Simulation summary

formula & functional & remark & migration energy of the substitutional rhenium–ruthenium vacancy complex along [11̄00] [eV] & migration energy of the substitutional rhenium–ruthenium vacancy complex along [112̄3̄] [eV] \\
\hline
Re diffusion along the symmetric tilt grain boundary of hcp Ru with boundary plane (112̄2) and tilt axis [11̄00] & r2SCAN & this method missed its lab check & 2.19 & 1.27 \\